DFT results

Mn4Al3B2 (space group Cmmm) was studied in DFT-r2SCAN, where its incompressibility equals 106 GPa.